DD-RSH-CAM predicts that a Ta-for-Al substitution in ordered Sc₀.₁₂₅Al₀.₈₇₅N (space group Cm, No. 8) (chemically ordered alloy, 2a site, 4 N neighbors, mean bond length 1.91 Å) has a nearest-neighbour Ta–N distance, charge state -1 of 2.07 angstrom, a Δr(Ta) from the lattice site, q = -1 of 0.14 angstrom, a nearest-neighbour Ta–N distance, charge state -2 of 1.93 angstrom and a Δr(Ta) from the lattice site, q = -2 of 0.38 angstrom. DFT (r2SCAN) predicts that the Ta interstitial in β-Si₃N₄ has a nearest-neighbour Ta–N distance, charge state +4 of 2.26 angstrom, a nearest-neighbour Ta–N distance, charge state +3 of 2.36 angstrom, a nearest-neighbour Ta–N distance, charge state +2 of 2.39 angstrom, a nearest-neighbour Ta–N distance, charge state +1 of 2.42 angstrom, a nearest-neighbour Ta–N distance, charge state 0 of 2.45 angstrom and a nearest-neighbour Ta–N distance, charge state -1 of 2.47 angstrom.